Computed values

[r²SCAN+rVV10] C15H12ClNO5 [P-1]: electrons per atom (filled shells, C 2p) = 2.7, band centre from the valence band top (filled shells, C 2p) = -4.21 eV, electrons per atom (filled shells, H 1s) = 0.7, band centre from the valence band top (filled shells, H 1s) = -4.98 eV, electrons per atom (filled shells, O 2p) = 4.5, band centre from the valence band top (filled shells, O 2p) = -3.20 eV
[DFT (r2SCAN)] YZr2Cu [P4mm]: permittivity at 633 nm (ε1) = -7.4, permittivity at 633 nm (ε2) = 20
[r²SCAN+rVV10 shifted to the HSE06 gap] Sn2K2CsCl7 [Imm2]: onset of direct absorption at 1 per μm = 2.84 eV, calculated onset above band gap = 0.00 eV, onset of direct absorption at 10 per μm = 3.29 eV, direct absorption at 589 nm = 0.00 per μm, efficiency of an ideal solar cell 0.5 μm thick by direct absorption = 6.6 %
[DFT (r2SCAN)] AgAu7Sn2Sb2 [I4/mmm]: elastic constant (C11) = 96.6 GPa, elastic constant (C12) = 76.0 GPa, elastic constant (C13) = 63.2 GPa, elastic constant (C33) = 128 GPa, elastic constant (C44) = 16.2 GPa, elastic constant (C66) = 27.8 GPa
[DFT (r2SCAN)] AgSiP [R3m]: elastic constant (C11) = 133 GPa, elastic constant (C12) = 25.7 GPa, elastic constant (C13) = 28.8 GPa, elastic constant (C33) = 266 GPa, elastic constant (C44) = 10.3 GPa, elastic constant (C14) = 1.8 GPa
[DFT (r2SCAN)] Zr3Co2Rh [P4/mmm]: site moments (Co) = 1.58 μB, site moments (Rh) = 0.13 μB
[r²SCAN+rVV10] C16H20Gd2O20S2 [P-1]: energy above hull = 116 meV/atom, cohesive energy = 5.05 eV/atom, density = 2.56 g/cm³
[DFT (r2SCAN)] Ca2ScPd3 [P4/mmm]: absorption of a small sphere in water (400 to 700 nm) = 38 μm²/μm³, absorption of a small sphere in water (700 to 1350 nm) = 4.3 μm²/μm³
[r²SCAN+rVV10] Cu2ZrS3 [P21/m]: hole density of states mass = 2.8 m_e, effective density of valence states at 300 K = 1.1e+20 per cm³, distance to the next valence band = 0.37 eV
[DFT (r2SCAN)] YMgInGe2 [P3m1]: calculated band gap = 0.00 eV
[DFT (r2SCAN)] Al2Ir2CoTi2Mg [P-4m2]: largest spin moment within a sphere = 1.55 μB
[DFT (r2SCAN)] BeGd2EuO5 [P21/c]: other spins edge below the valence band top = 3.55 eV, other spins edge above the conduction band bottom = 0.14 eV
[DFT (r2SCAN)] InTi2ScN [P4/mmm]: mean Bader charge (Sc) = 1.47 e, mean Bader charge (Ti) = 1.16 e, mean Bader charge (In) = -1.73 e, mean Bader charge (N) = -2.05 e
[r²SCAN+rVV10] SnGa2Sb [I-42d]: nearest neighbours (Ga–Sb) = 2.65 Å, nearest neighbours (Ga–Sn) = 2.65 Å
[DFT (r2SCAN)] Rh6TiGe [P4/mmm]: interband ε2 (3 eV) = 24, interband ε2 (5 eV) = 7.3
[r²SCAN+rVV10] (H3O)HSO4 [P212121]: hole mass (along c) = 7.9 m_e, hole mass (along a) = 14 m_e